DFT results

crystal  symmetry  system  functional  remark  result
an isolated pair of neutral Tc and Rh atoms  -  lowest electronic state found, relative to the separate atoms  scalar-relativistic r²SCAN  not checked against measurements  interaction energy at a separation of 0.7 Å 931.0 eV; interaction energy at a separation of 0.8 Å 538.9 eV; interaction energy at a separation of 0.9 Å 313.6 eV
gaseous BCl2(AsH3)  -  name: (arsine)dichloroboron  ωB97M-V//ωB97X-D3(BJ)  -  contribution of boron 2p atomic orbitals to the molecular orbital that loses an electron on vertical ionization 38 %; contribution of chlorine 3p atomic orbitals to the molecular orbital that loses an electron on vertical ionization 20 %; contribution of hydrogen 1s atomic orbitals to the molecular orbital that loses an electron on vertical ionization 14 %; contribution of boron 2s atomic orbitals to the molecular orbital that loses an electron on vertical ionization 6 %; contribution of arsenic 4p atomic orbitals to the molecular orbital that loses an electron on vertical ionization 6 %; portion of the vertically ionised orbital falling outside the shells occupied in the free atoms 14 %
gas-phase silylation reaction GaF₃ + Si₂H₆ → Ga(SiH₃)F₂ + SiH₃F  -  -  CCSD(T)//ωB97X-D3(BJ)  not checked against measurements  ΔHr(T = 298 K) -95.6 kJ mol⁻¹
Re  P6₃/mmc, hexagonal  interstitial hydrogen atom (Hᵢ), most stable site, H next to 6 Re, H taken from H2 gas  RPBE on rescaled r²SCAN geometries  -  heat of solution without zero-point correction 0.29 eV; E_sol incl. r2SCAN ZPE 0.33 eV
a-GaZnO (Ga:Zn = 5:1)  -  O atom (neighbours Ga at 1.87 Å (which has 3 O), Ga at 2.05 Å (5 O), Zn at 2.11 Å (4 O), Ga at 2.16 Å (5 O); 2.61 Å from the defect) at an O vacancy (charge +1; the missing O was bonded to 2 Ga and 1 Zn; nearest metals Ga at 1.5 Å, Zn at 2.3 Å, Ga at 2.4 Å, Ga at 3.0 Å and Zn at 3.5 Å)  r2SCAN  a learned potential made the glass; this form is never the stable one in HSE06  s contribution to the local spin moment in the PAW sphere 0.005 electrons; on-site p spin magnetisation within the PAW radius 0.061 electrons
decomposition of adsorbed cyclo[CH(SiCl₃)CHCHCHCH] to adsorbed cyclo[CH(SiCl₂)CHCHCHCH] and adsorbed Cl on Si-terminated RhSi(011) (MnP structure type, cell axes b < a < c)  -  -  rev-vdW-DF2  -  Si-Cl bond length in the transition state (breaking bond) 2.95 Å; imaginary frequency of the transition state (magnitude, rigid slab) 80 1/cm; net QTAIM charge on the adsorbate in the transition state -1.59 e; ZPE(TS) − ZPE(reactant state) -0.06 eV
loss of NH₂ from ZnCl(NH₂) to give ZnCl in the gas phase  -  -  r²SCAN-D4//ωB97X-D3(BJ)  not checked against measurements  ΔE_diss(0 K) 3.33 eV
one Au atom on free-standing monolayer 1H-MoS2 with one S vacancy in the upper face, at 4% biaxial tension  -  -  HSE06+rVV10 on r²SCAN+rVV10 geometries  the same calculation in r2SCAN+rVV10 missed its lab check  E_bind at the most favourable binding site, free-atom reference, positive when bound 3.85 eV; energy of the transition state for crossing the sheet, with the free atom as zero -0.36 eV; energy at the most stable site relative to an adatom on the pristine sheet -3.02 eV; transition-state energy for passing through the sheet, relative to an adatom on the pristine sheet 0.47 eV
the gas-phase reaction MoF3Cl2 → MoF3Cl + Cl  -  -  ωB97M(2)//PBE0-D3(BJ)  -  BDE_298 244.9 kJ mol⁻¹
gaseous MoCp(CO)2  -  name: dicarbonyl(cyclopentadienyl)molybdenum  ωB97M-V//ωB97X-D3(BJ)  -  Mo 4d AO contribution to the excess-electron MO (optimized anion) 66 %; C 2p AO contribution to the excess-electron MO (optimized anion) 22 %; O 2p AO contribution to the excess-electron MO (optimized anion) 9 %; r.m.s. radius of the attached electron's orbital in the geometry-optimised anion 1.8 Å
α-cristobalite SiO2(101) with 4.9 single silanols per nm²  -  C atom (in a molecule with no bond to the surface; bonded to 2 H, N and C; one of 3 alike) of intact adsorbed NEt3, coverage 0.61 per nm²  r²SCAN+rVV10  -  minimum C–H bond length 1.09 Å; d_max(C–H) 1.10 Å; r(C-N) 1.48 Å; d_C-C 1.52 Å; height h above the top non-H atom of the adsorbate-free slab 2.5 Å
a-GaZnO (Ga:Zn = 1:1)  -  Zn atom (bonded to 5 O; 3.38 Å from the defect) at interstitial H (charge -1; as a hydroxyl; nearest metals Ga at 2.4 Å, Ga at 2.5 Å, Zn at 2.5 Å, Ga at 2.7 Å and Ga at 2.9 Å)  r2SCAN  such values missed their lab check; a learned potential made the glass; metals trap two of the electrons, and in HSE06 such forms are almost never as stable as charge +1; includes a lasting rearrangement of the glass  C_Q(⁶⁷Zn) -12.3 MHz; asymmetry parameter of the nuclear quadrupole interaction 0.53
InSb  F4̄3m, cubic  coherent (111) twin boundary, a rotation twin  HSE06 on r²SCAN geometries  not checked against measurements; the cell has little or no gap  fault energy per unit area 15.5 mJ/m²
TiBr₄(ads) → TiBr₃(ads) + Br(ads) on Al-terminated γ-TiAl(110)  -  -  harmonic transition-state theory on r²SCAN+rVV10//rev-vdW-DF2  the same calculation in rev-vdW-DF2 missed its lab check on barriers; the slab's lower magnetic state isn't used  log10 of the forward rate constant in s⁻¹ at 200 °C 8.4; log10 of the forward rate constant in s⁻¹ at 300 °C 9.2; log10 of the forward rate constant in s⁻¹ at 400 °C 9.8; log10 of the fraction of gas-phase collisions with the surface that lead to reaction at 300 °C 0.0
S substituting for Ru at the coincidence interface of RuAl(110) with Ti(0001)  -  one solute atom per 1.26 nm², matched at 10:18 surface cells, rotated by 5.3°, Ti strained by -2.2% and -4.2%  PBEsol  the same calculation in r2SCAN missed its lab check; an idealized interface, with no sites tried inside the Ti; the conductor would break within itself first  Rice-Wang ΔW_sep per solute, solute retained on the cleaved RuAl surface (< 0 embrittling) -1.37 eV
Mo(CH₂CHCHCH₂)₃ adsorbate on Mo(110)  -  -  rev-vdW-DF2  this method missed its lab check; some starts fell apart, so it may be short-lived  E_ads (negative if bound) -6.21 eV; E_form (ref. Mo(s), CH₄(g), H₂(g)) 7.71 eV
Al,Sc-codoped polar orthorhombic (Pca2_1) ZrO₂ with Al on 6.25% and Sc on 6.25% of the cation sites and compensating vacancies on 3.12% of the O sites  -  stress-free, one quasi-random Zr28Al2Sc2O62 cell, single domain, axis 1 the long one and 3 along the polarization as counted from fluorite  r²SCAN+rVV10  not checked against measurements; a more distorted form of the stress-free polar phase is lower  stiffness tensor element c44 69 GPa; stiffness tensor element c55 54 GPa; stiffness tensor element c66 91 GPa
Y,Sc-codoped polar orthorhombic (Pca2_1) HfO₂ with Y on 6.25% and Sc on 6.25% of the cation sites and compensating vacancies on 3.12% of the O sites  -  stress-free, one quasi-random Hf28Y2Sc2O62 cell  PBEsol  -  mean strain-clamped static permittivity, electronic plus ionic 22.4; clamped static relative permittivity along a (long axis) 20.0; constant-strain static dielectric constant, b-axis component 23.2; low-frequency dielectric constant along [001], the polar axis, at constant strain 23.9
HfZrO₄  Pc, monoclinic  fluorine–gallium defect pair (FO–GaHf), an ordered alloy, in its lowest form at each charge  HSE06  not checked against measurements  formation energy relative to the unstrained crystal at -1.5% hydrostatic volume strain, defect charge 0 -17 meV; formation energy relative to the unstrained crystal at +1.5% hydrostatic volume strain, defect charge 0 2 meV; formation enthalpy change of the defect in charge state 0 with -2% equibiaxial strain in the (001) plane -62 meV; formation enthalpy change of the defect in charge state 0 with +2% equibiaxial strain in the (001) plane -79 meV; ΔEf (q = 0) at -1% strain under uniaxial stress along [100] 18 meV; ΔEf (q = 0) at +1% strain under uniaxial stress along [100] -31 meV
gas-phase reaction Al(N(CH3)2)Cl2 → AlHCl2 + CH3NCH2  -  -  CCSD(T)//PBE0-D3(BJ)  not checked against measurements  ΔHr(T = 298 K) 182.0 kJ mol⁻¹
gaseous B(SiH3)2⁺  -  singlet, cation of: bis(silyl)boron  ωB97X-D3(BJ)  -  zero-point energy 1.401 eV
Ru₂B₃  P6₃/mmc, hexagonal  r2SCAN structure  HSE06 + Boltzmann transport with a constant mean free path  not checked against measurements  transverse orbital magnetoresistance Δρ/ρ at Bλ = 100 T nm (averaged over three axes) 0.29 %; transverse orbital magnetoresistance Δρ/ρ at Bλ = 1000 T nm (averaged over three axes) 14 %; longitudinal orbital magnetoresistance Δρ/ρ at Bℓ = 100 T nm, averaged over three axes 0.020 %; longitudinal orbital magnetoresistance Δρ/ρ at Bℓ = 1000 T nm, averaged over three axes 0.84 %
bare GaN(10-10)  -  C atom (bonded to 2 H, O and C) of intact adsorbed EtOH, coverage 1.01 per nm²  r²SCAN ΔSCF on r²SCAN+rVV10 geometries  not checked against measurements; at best metastable, as a reacted form is lower  core-level C 1s binding-energy shift (relative to C bonded to 2 H, O and C in gaseous EtOH) -0.74 eV; initial-state part of the C 1s shift (relative to C bonded to 2 H, O and C in gaseous EtOH) 0.93 eV; final-state (screening) part of the C 1s shift (relative to C bonded to 2 H, O and C in gaseous EtOH) -1.67 eV
aqueous conversion of [Ru(HO2)(OH)4(H2O)]⁻ (octahedral, triplet, ligand bound by 1 O, protonated at O) to [Ru(HO2)(OH)4]⁻ (trigonal bipyramidal, singlet, ligand bound by 1 O, protonated at O)  -  balanced by liquid water; ligand, in any protonation state: peroxide  LC-ωPBE-D3(BJ)/SMD//B3LYP-D4 with no outer waters  not checked against measurements  standard Gibbs free energy change at 25 °C 16.9 kJ mol⁻¹
the gas-phase dissociative ionization e⁻ + GeMe3(SiMe3) → GeMe2(SiMe3)⁺ + CH3 + 2 e⁻  -  -  B2GP-PLYP-D3(BJ)//ωB97X-D3(BJ)  not checked against measurements  thermodynamic threshold energy at 0 K 9.24 eV
M-phase (P21/c) HfO₂ (011) film with 16 layers of metal ions and vacuum on both sides  -  bare  r²SCAN+rVV10  not checked against measurements  average metal–oxygen bond distance for surface O bonded to 2 cations 1.97 Å; mean Bader charge of 2-coordinate oxygen at the surface -1.22 e; average metal–oxygen bond distance for surface O bonded to 3 cations 2.12 Å; mean Bader charge of 3-coordinate oxygen at the surface -1.32 e
clean AlN(101̄0)  -  S atom (in SH; bonded to H, and to Al of the surface) of reacted H2S (split into SH (on Al) and H (on N)), coverage 1.08 per nm²  HSE06 ΔSCF on r²SCAN+rVV10 geometries  its lab check passed, but had no case like this; other products may be lower  S 2p3/2 core-level binding energy (CLBE, from the surface's pre-adsorption vacuum level, aligned to one measured peak) 166.66 eV
a-InGaO (In:Ga = 3:1)  -  O atom (bonded to 4 In; 3.73 Å from the defect) at interstitial H (charge -1; as H on metal; nearest metals In at 1.8 Å, In at 2.0 Å, Ga at 2.8 Å, In at 3.0 Å and Ga at 3.7 Å)  r2SCAN  not checked against measurements; a learned potential made the glass; usually not the lowest form at this charge; without the cell's charged background, about 0.2 eV higher per unit of positive charge; with the core hole its sign may differ  O 1s binding energy shift without final-state effects, relative to the O average in the defect-free film -0.28 eV; defect-induced initial-state shift in the O 1s binding energy of the same atom -0.14 eV
F-covered RuAl(110) at a coverage of 1.0 F atoms/nm², starting from the clean surface  -  reaction F(g) → F(surface), 1.00 nm² cell  rev-vdW-DF2//r²SCAN+rVV10  r2SCAN+rVV10 missed its lab check; r2SCAN+rVV10's magnetism here may be an artefact  mean ΔE_rxn from zero up to this coverage -4.69 eV
isolated neutral Fe–Rb diatomic system  -  lowest electronic state found, spin-unrestricted  scalar-relativistic Hartree-Fock  unlike r2SCAN's  net number of unpaired spins at a separation of 0.35 Å 5; net number of unpaired spins at a separation of 1.3 Å 3; net number of unpaired spins at a separation of 1.4 Å 3; net number of unpaired spins at a separation of 1.5 Å 3; net number of unpaired spins at a separation of 1.6 Å 3; net number of unpaired spins at a separation of 2.2 Å 5
a-InGaZnO₄ at a low density of 4.75 g/cm³  -  O atom (of a hydroxyl; neighbours Zn at 2.11 Å (which has 3 O), In at 2.16 Å (5 O), Ga at 2.28 Å (5 O); H at 0.965 Å; 0.97 Å from the defect) at interstitial H (charge -1; as a hydroxyl; nearest metals Zn at 2.6 Å, In at 2.7 Å, Ga at 2.7 Å, Zn at 2.8 Å and Ga at 2.9 Å)  r2SCAN  not checked against measurements; a learned potential made the glass; metals trap two of the electrons, and in HSE06 such forms are almost never as stable as charge +1; includes a lasting rearrangement of the glass; without the cell's charged background, about 0.2 eV higher per unit of positive charge; with the core hole its sign may differ  O 1s binding energy shift without final-state effects, relative to the O average in the defect-free film 0.76 eV; defect-induced initial-state shift in the O 1s binding energy of the same atom 1.04 eV
gas-phase reaction Sc(NEtMe)3 → ScH(NEtMe)2 + MeN=CHMe  -  -  PBE0-D3(BJ)  not checked against measurements  298 K reaction enthalpy 186.5 kJ mol⁻¹; reaction entropy change at 298 K, 1 bar 185 J/(mol K)